| Crystal | Theory | Remark | Result |
|---|---|---|---|
| the gas-phase reaction Ta3F15 → 3 TaF5 | optB88-vdW//PBE0-D3(BJ) | not checked against measurements | ΔHd at 298 K (dissociation) 182.5 kJ/mol |
| gas-phase reaction [Hf(nPr)4]2 → 2 Hf(nPr)4 | ωB97M-V//PBE0-D3(BJ) | not checked against measurements | enthalpy change of dissociation at 298 K 62.5 kJ/mol; Gibbs free energy of reaction at 298 K and 1 bar -11 kJ/mol; Gibbs free energy of reaction at 500 K and 1 bar -59 kJ/mol; Gibbs free energy of reaction at 700 K and 1 bar -107 kJ/mol |